Simulation summary

Q: What does PBEsol ΔSCF on r2SCAN+rVV10 geometries give for a Co atom (in C4CoO4; bonded to 4 C, and to Si of the surface; Co-C 1.75 to 2.02 Å, Co-surface Si 2.28 Å) of reacted Co2(CO)8 (split into 2 × C4CoO4 (on Co and Si)) on Si-terminated bare CoSi2(111) surface (outermost trilayer Si-Co-Si) (0.91 nm⁻² coverage) (remark: not checked against measurements; other products may be lower; less sure for a transition metal in a compound)?
A: The Co 2p3/2 CLS (reference: Co bonded to 5 C and Co in Co2(CO)8 gas, adsorbate-free surface WF added) is -2.36 eV.

Task: estimate the r2SCAN+rVV10 result for an unsupported (101) nanosheet comprising 8 cationic layers of orthorhombic Pca21-ZrO2 (polar axis ∥ c, 3 (O → NH)/37 Å² on each face, +/− faces defined by as-cut P) (remark: not checked against measurements; the film left that phase as it relaxed, and what it became depends on the search; sensitive to the arrangement of H).
Answer: ΔE_vac (P+ surface minus P− surface) 0.00 eV

Q: What does LDA give for 3-layer WSe2 with AbA BcB CaC stacking (stacking read from the bottom up, capitals denote anions, doped in a symmetric double-gate geometry, carrier temperature 300 K, ions clamped, steps taken as upper minus lower vacuum after extrapolating each to halfway between the outermost atomic planes) (remark: the same calculation in r2SCAN+rVV10 missed its lab check)?
A: The out-of-plane potential step at hole sheet concentration ps = 3×10¹³ cm⁻² is -73.7 mV, the out-of-plane potential step at hole sheet concentration ps = 1×10¹³ cm⁻² is -111.8 mV, the out-of-plane potential step at hole sheet concentration ps = 0.3×10¹³ cm⁻² is -126.2 mV, the potential step at zero carrier density is -132.7 mV, the potential step ΔV at 0.3×10¹³ cm⁻² electron doping is -122.7 mV and the potential step ΔV at 1×10¹³ cm⁻² electron doping is -101.7 mV.

Task: estimate the ωB97M-V//ωB97X-D3(BJ) result for the gas-phase dissociative electron attachment e⁻ + TaCl(OMe) → TaCl + OCH3⁻ (remark: not checked against measurements; a ground state's spin is unsure; spin-contaminated).
Answer: Eth (thermochemical, 0 K) 3.90 eV

Task: estimate the LAK on r2SCAN geometries result for an O atom (bonded to 1 In and 3 Zn; 3.16 Å from the defect) at an O vacancy holding one H (charge +1; as H on metal; the missing O was bonded to 1 In and 2 Zn; nearest metals In at 1.9 Å, Zn at 2.2 Å, Zn at 2.3 Å, Zn at 3.3 Å and In at 4.1 Å) in a-InGaZnO4 at a low density of 5.24 g/cm³ (remark: such values missed their lab check; a learned potential made the glass; includes a lasting rearrangement of the glass).
Answer: C_Q(¹⁷O) 2.15 MHz

Task: estimate the r2SCAN on r2SCAN+rVV10 geometries result for the reaction Si-CH3 + HBr → Si-Br + CH4 of one molecule with one Si-CH3 bond in methyl-terminated OSG (SiCOH) with Me/Si ≈ 0.67 (Si27C18O45H54 cell) (a single 1.85 Å bond, picked for its low TS energy, between the attacked Si (bound to 3 O, 1 C) and the leaving C (bound to 3 H, 1 Si, angles to the bond 110°, 111°, 112°)) (remark: the same calculation in r2SCAN+rVV10 missed its lab check on reaction energies; the glass is a bond-switching model).
Answer: energy change on reaction (starting from the free gas and the empty glass, by-product lost to the gas phase, negative if energetically favoured) -1.06 eV

Task: estimate the PW6B95-D3(BJ)//ωB97X-D3(BJ) result for the reactant complex of the gas-phase reaction HfCp2Cl2 + C6H5OH → Hf(OC6H5)Cp2Cl + HCl (singlet; second reactant: a molecular model of a phenolic hydroxyl; surface modeled: an oxidised carbon mask, or a resist) (remark: not checked against measurements).
Answer: 298 K enthalpy referenced to the isolated reactants -36.1 kJ/mol

Task: estimate the transition-state theory on rev-vdW-DF2//r2SCAN+rVV10 result for the reaction Ta(NMe2)5 → Ta(NMe2)4* + NMe2* (Ta(NMe2)5 = pentakis(dimethylamido)tantalum) at a full inhibitor layer of bis(dimethylamino)dimethylsilane (bound by SiMe2(NMe2)2 → SiC4H12N* + C2H6N*; 1.3 per nm²) on bare W(110) (1.48 nm² cell, gas at 10 Pa) (remark: not checked against measurements; the inhibitors move aside, over an unknown barrier; with estimated vibrations).
Answer: Arrhenius Ea of the reaction from the adsorbed state at 250 °C 3.08 eV, log10 of the forward rate constant from the adsorbed state (s⁻¹) at 250 °C -20.1 and log10 of the reactive sticking probability at 250 °C -34.9

Task: estimate the r2SCAN ΔSCF result for a Ga atom (neighbours O at 1.81, 1.85 and 1.89 Å; H at 1.61 Å; nearest metal Ga at 3.19 Å; 1.61 Å from the defect) at an O vacancy holding two H (charge +2; as one H on metal and a hydroxyl; the missing O was bonded to 2 In, 1 Ga and 1 Zn; nearest metals Ga at 1.9 Å, Zn at 2.4 Å, In at 2.7 Å, In at 3.0 Å and In at 3.7 Å) in a-In–Ga–Zn–O with cation ratio In:Ga:Zn = 3:2:1 (remark: not checked against measurements; a learned potential made the glass; without the cell's charged background, about 0.2 eV higher per unit of positive charge).
Answer: EB(Ga 2p) − ⟨EB(Ga 2p, defect-free film)⟩ 0.26 eV

Task: estimate the r2SCAN-D4/SMD//B3LYP-D4 result for the aqueous oxidation of the Ge-Ge bond of Ge(SiH3)2(OH)-GeH3 (a cluster model of SiGe) by HO2⁻ (3 further explicit waters, etchant at 1 mol/L, one-step oxidation) (remark: this method missed its lab check; the change with temperature is unreliable; ωB97M-V's barriers for Ge and SiGe are far above those from measured etch rates).
Answer: log10(k_Eyring/s⁻¹) per bond at 80 °C with 1 mol/L etchant 6.1

Task: estimate the transition-state theory on rev-vdW-DF2//r2SCAN+rVV10 result for HfCl4 adsorbed on a full inhibitor layer of iodoethane (bound by EtI → C2H4* + I* + ½ H2; 2.5 per nm²), less one molecule per cell, on clean Ru(0001) (supercell area 1.57 nm², p_gas = 10 Pa) (remark: not checked against measurements; with estimated vibrations).
Answer: log₁₀ of the equilibrium fractional surface coverage of the undissociated molecule at 250 °C, reactions excluded 0.0

Task: estimate the PBE0-D3(BJ)/SMD//B3LYP-D4 result for the HF-promoted aqueous-phase hydrolysis of the Si-O linkage in the Si(OH)3-OSiH3 cluster representing SiO2 (associative pathway, 3 additional explicit waters, etchant concentration 1 mol/L) (remark: this method missed its lab check; in ωB97M-V/SMD it lies below a neighboring minimum, so is no barrier from that side).
Answer: Gibbs free energy of the second transition state (H transfer) relative to the separated reactants at 25 °C 76.4 kJ/mol, ΔG‡ for H transfer via TS3 measured from the separated reactants at 25 °C 80.2 kJ/mol and free energy of the Si–O bond-breaking transition state TS4 relative to the isolated reactants at 25 °C 82.1 kJ/mol